{"formula": "Ca3(SO4)3·2H2O", "sg": "C2", "xc": "r2SCAN", "nearest neighbours (H–O) [Å]": 0.97, "nearest neighbours (S–O) [Å]": 1.47, "nearest neighbours (Ca–O) [Å]": 2.40}
{"formula": "Ru-Ir compound RuIr2", "sg": "Immm", "xc": "r2SCAN", "nearest neighbours (Ir–Ir) [Å]": 2.68, "nearest neighbours (Ru–Ir) [Å]": 2.70}
{"formula": "cobalt(III) phosphate", "sg": "Pca21", "xc": "r2SCAN+U", "nearest neighbours (P–O) [Å]": 1.53, "nearest neighbours (Co–O) [Å]": 1.83}
{"formula": "C11H15N3O7", "sg": "P-1", "xc": "r2SCAN+rVV10", "nearest neighbours (H–O) [Å]": 1.02, "nearest neighbours (H–N) [Å]": 1.03, "nearest neighbours (C–H) [Å]": 1.08, "nearest neighbours (C–O) [Å]": 1.23, "nearest neighbours (O–N) [Å]": 1.23, "nearest neighbours (C–C) [Å]": 1.38}
{"formula": "Sc6Co2Pt", "sg": "Immm", "xc": "r2SCAN", "nearest neighbours (Co–Co) [Å]": 2.12, "nearest neighbours (Sc–Co) [Å]": 2.54, "nearest neighbours (Sc–Pt) [Å]": 2.79}
{"formula": "Pd-Cu-Au compound Pd12Cu5Au", "sg": "C2/m", "xc": "r2SCAN", "nearest neighbours (Pd–Pd) [Å]": 2.61, "nearest neighbours (Pd–Cu) [Å]": 2.67, "nearest neighbours (Pd–Au) [Å]": 2.73}
{"formula": "V4IrGaC2", "sg": "P-6m2", "xc": "r2SCAN", "nearest neighbours (V–C) [Å]": 2.00, "nearest neighbours (V–Ir) [Å]": 2.68, "nearest neighbours (V–Ga) [Å]": 2.69}
{"formula": "nickel gold telluride (NiAu2Te2)", "sg": "Ibam", "xc": "r2SCAN", "nearest neighbours (Ni–Te) [Å]": 2.63, "nearest neighbours (Ni–Au) [Å]": 2.69}
{"formula": "Ba4MnPu3O12", "sg": "Fmm2", "xc": "r2SCAN", "nearest neighbours (Mn–O) [Å]": 1.99, "nearest neighbours (Pu–O) [Å]": 2.05, "nearest neighbours (Ba–O) [Å]": 3.00}
{"formula": "yttrium rhodium copper germanide (Y2Rh3CuGe4)", "sg": "P-4m2", "xc": "r2SCAN", "nearest neighbours (Rh–Ge) [Å]": 2.41, "nearest neighbours (Cu–Ge) [Å]": 2.47, "nearest neighbours (Y–Rh) [Å]": 3.19}
{"formula": "V12PdSi3", "sg": "Pmmm", "xc": "r2SCAN", "nearest neighbours (V–V) [Å]": 2.28, "nearest neighbours (V–Si) [Å]": 2.59, "nearest neighbours (V–Pd) [Å]": 2.62}
{"formula": "Hf2BTe", "sg": "R-3m", "xc": "r2SCAN", "nearest neighbours (Hf–B) [Å]": 2.41, "nearest neighbours (Hf–Te) [Å]": 2.98}
{"formula": "copper gold indium selenide (CuAuIn2Se4)", "sg": "I-42m", "xc": "r2SCAN+rVV10", "nearest neighbours (Cu–Se) [Å]": 2.39, "nearest neighbours (Au–Se) [Å]": 2.60, "nearest neighbours (In–Se) [Å]": 2.62}
{"formula": "Sc6BS5", "sg": "C2/m", "xc": "r2SCAN", "nearest neighbours (Sc–B) [Å]": 2.39, "nearest neighbours (Sc–S) [Å]": 2.59}
{"formula": "Nd-Ir-Sn compound Nd3Ir4Sn13", "sg": "Pm-3n", "xc": "r2SCAN", "nearest neighbours (Ir–Sn) [Å]": 2.68, "nearest neighbours (Sn–Sn) [Å]": 2.97, "nearest neighbours (Nd–Sn) [Å]": 3.43}
{"formula": "Hf-Zn compound Hf5Zn", "sg": "P4/mmm", "xc": "r2SCAN", "nearest neighbours (Hf–Zn) [Å]": 2.88, "nearest neighbours (Hf–Hf) [Å]": 3.11}
{"formula": "Cr-Fe compound Cr4Fe", "sg": "C2/m", "xc": "r2SCAN", "nearest neighbours (Cr–Cr) [Å]": 2.47, "nearest neighbours (Cr–Fe) [Å]": 2.51}
{"formula": "lithium tantalate", "sg": "Pnma", "xc": "r2SCAN", "nearest neighbours (Ta–O) [Å]": 1.98, "nearest neighbours (Li–O) [Å]": 2.00}
{"formula": "ruthenium bismuth antimonide (RuBiSb)", "sg": "P21/c", "xc": "r2SCAN", "nearest neighbours (Ru–Sb) [Å]": 2.64, "nearest neighbours (Ru–Bi) [Å]": 2.74}
{"formula": "thallium indium thorium chloride (TlInThCl6)", "sg": "P-31c", "xc": "r2SCAN+rVV10", "nearest neighbours (Th–Cl) [Å]": 2.69, "nearest neighbours (In–Cl) [Å]": 3.15, "nearest neighbours (Tl–Cl) [Å]": 3.18}
{"formula": "LaMgInTe3", "sg": "Cmcm", "xc": "r2SCAN+rVV10", "nearest neighbours (Mg–Te) [Å]": 2.76, "nearest neighbours (La–Te) [Å]": 3.22, "nearest neighbours (In–Te) [Å]": 3.52}
{"formula": "Pt-Zn compound PtZn5", "sg": "Cmmm", "xc": "r2SCAN", "nearest neighbours (Zn–Zn) [Å]": 2.68, "nearest neighbours (Pt–Zn) [Å]": 2.69}
{"formula": "BaZn2Ga", "sg": "Amm2", "xc": "r2SCAN", "nearest neighbours (Zn–Zn) [Å]": 2.50, "nearest neighbours (Zn–Ga) [Å]": 2.56, "nearest neighbours (Ba–Zn) [Å]": 3.42}
{"formula": "rhodium niobium oxide (RhNbO4)", "sg": "C2/m", "xc": "r2SCAN", "nearest neighbours (Nb–O) [Å]": 1.78, "nearest neighbours (Rh–O) [Å]": 1.97}
{"formula": "barium iridium arsenide (BaIr2As2)", "sg": "I4/mmm", "xc": "r2SCAN", "nearest neighbours (Ir–As) [Å]": 2.46, "nearest neighbours (Ba–As) [Å]": 3.43}
{"formula": "Cs2TcF7", "sg": "C2/c", "xc": "r2SCAN", "nearest neighbours (Tc–F) [Å]": 1.92, "nearest neighbours (Cs–F) [Å]": 2.90}
{"formula": "yttrium copper oxide (Y2CuO4)", "sg": "Cmce", "xc": "r2SCAN", "nearest neighbours (Cu–O) [Å]": 1.95, "nearest neighbours (Y–O) [Å]": 2.21}
{"formula": "KIrTeO6", "sg": "Imma", "xc": "r2SCAN", "nearest neighbours (Ir–O) [Å]": 1.90, "nearest neighbours (Te–O) [Å]": 1.92, "nearest neighbours (K–O) [Å]": 3.00}
{"formula": "Fr3Hg2F7", "sg": "I4/mmm", "xc": "r2SCAN", "nearest neighbours (Hg–F) [Å]": 2.25, "nearest neighbours (Fr–F) [Å]": 3.06}
{"formula": "sodium cadmium neptunium selenide (Na3Cd2NpSe6)", "sg": "C2/m", "xc": "r2SCAN+rVV10", "nearest neighbours (Np–Se) [Å]": 2.77, "nearest neighbours (Cd–Se) [Å]": 2.84, "nearest neighbours (Na–Se) [Å]": 2.95}
{"formula": "La6PtP2Se3", "sg": "C2/m", "xc": "r2SCAN+rVV10", "nearest neighbours (La–P) [Å]": 2.96, "nearest neighbours (La–Pt) [Å]": 2.96, "nearest neighbours (La–Se) [Å]": 3.05}
{"formula": "Mo-Rh-Pt compound Mo2RhPt", "sg": "Pmm2", "xc": "r2SCAN", "nearest neighbours (Mo–Rh) [Å]": 2.72, "nearest neighbours (Mo–Mo) [Å]": 2.73, "nearest neighbours (Pt–Pt) [Å]": 2.73}